Calculated properties

MgPtCuIn in F-43m by optPBE-vdW → energy of formation -0.41 eV per atom
tetragonal intermetallic NiPdIn₄ in No. 123 by r2SCAN meta-GGA → volume 20.7 Å³ per atom
rhombohedral cesium gold fluoride CsAuF₆ in No. 148, biaxial ε_∥ = -2%, (10-10) plane by DFT (PBEsol) → volume 17.8 Å³ per atom
Cu2CdSiSSe3 in Cm, -0.8% uniaxial strain along [100] by r2SCAN meta-GGA → energy relative to the unstrained cell 0.319 meV/atom, uniaxial stress, positive in tension -0.609 GPa
MgZr2O5 in Cmcm by SevenNet-0+D3(BJ) (machine-learned potential) → volume 13.7 Å³ per atom
tetragonal intermetallic Mg₅PdAl in No. 123 by r2SCAN meta-GGA → density 2.985 g/cm³, mean distance to the nearest neighbour 2.789 Å, lattice constant a 4.489 Å, lattice constant c 7.038 Å, mean distance from the Al site to its 12 nearest neighbours 3.075 Å
tetragonal titanium indium nitride Ti₆In₂N in No. 123 by r2SCAN meta-GGA → calculated band gap 0.00 eV
Ba2AuInO4 in P4/mmm by HSE03 → onset of strong absorption (10 per μm) 4.400 eV, reflectance at 589 nm 12.99 %, refractive index at 589 nm 2.127, extinction coefficient at 589 nm 0.000, refractive index at 193 nm 2.193, extinction coefficient at 193 nm 0.843
Zr2TiCu in P4/mmm by WC → density of states within about 0.2 eV of the Fermi level 0.783 states/eV per atom, mean Fermi velocity 3.103 10⁵ m/s
tetragonal intermetallic YMoPb in No. 129, with the lattice vectors of YMoGe by HSE06 hybrid DFT → lowest optical phonon at the zone centre (negative if imaginary) 66.55 cm⁻¹
tetragonal barium indium oxide Ba₃In₂O₆ in No. 139, +2% axial strain along [110] at fixed cross-section by DFT (PBEsol) (remark: without LO-TO splitting) → top optical phonon 558 cm⁻¹
hexagonal scandium gallium nitride Sc₃GaN in No. 194 by r²SCAN+D3(BJ) → volume 16.9 Å³ per atom
BeMgCd2Te4 in P-42m, +1.6% biaxial strain in the (001) plane by r2SCAN meta-GGA → energy relative to the unstrained cell 2.492 meV/atom, mean in-plane stress, positive in tension 0.783 GPa
rhombohedral vanadium iridium carbide V₂IrC in No. 166 by DFT-LDA → density of states within about 0.2 eV of the Fermi level 0.732 states/eV per atom, mean Fermi velocity 3.540 10⁵ m/s
Sr2PAt in R-3m by r2SCAN meta-GGA → calculated band gap 2.03 eV
CuAl2-type Ta₂Ni by EAM (force field) → lowest optical phonon at the zone centre (negative if imaginary) 75.52 cm⁻¹
2H-VS2 in P63/mmc by DFT-LDA → net moment 0.00 μB per atom
LaNiAs in I41md by HSE06 hybrid DFT → elastic constant C33 193.3 GPa, elastic constant C44 40.61 GPa, Poisson's ratio (Hill average) 0.297, longitudinal speed of sound in a polycrystal 4.775 km/s, transverse speed of sound in a polycrystal 2.566 km/s, elastic Debye temperature 312.2 K
monoclinic scandium bismuth selenide ScBiSe₃ in No. 11 by optB88-vdW → calculated band gap 0.94 eV
rhombohedral magnesium zinc sulfide MgZnS₂ in No. 160 by PET-OMat-S (machine-learned potential) → volume 21.6 Å³ per atom
orthorhombic LuScSe₂BrCl in No. 25 by rVV10 → bulk modulus 30 GPa
HfZrMoN2 in R3m by r2SCAN meta-GGA → energy of formation -1.25 eV per atom
monoclinic intermetallic ZrTa₂W₃ in No. 10 by DFT (PBEsol) → density of states within about 0.2 eV of the Fermi level 0.996 states/eV per atom, shear modulus (Hill average) 63.38 GPa, Young's modulus (Hill average) 174.1 GPa, Drude plasma energy (mean over directions) 6.654 eV, resistivity times mean free path, ρλ (mean over directions) 6.509 10⁻¹⁶ Ω m², Poisson's ratio (Hill average) 0.374
rhombohedral NiSc₂SiO₆ in No. 148 by DFT (PBEsol) → bulk modulus 165 GPa